{"formula": "NiAgCuAl4", "sg": "Pm", "xc": "LDA", "remark": "doubtful: it includes the strain energy of another functional's geometry", "energy of mixing ΔE_mix (reference states: Ag2CuAl4 and Ni2CuAl4, both in space group R3m) [meV atom⁻¹]": 36.21}
{"formula": "NiAg3Cu2Al8", "sg": "Pm", "xc": "LDA", "remark": "doubtful: it includes the strain energy of another functional's geometry", "energy of mixing ΔE_mix (reference states: Ag2CuAl4 and Ni2CuAl4, both in space group R3m) [meV atom⁻¹]": 15.10}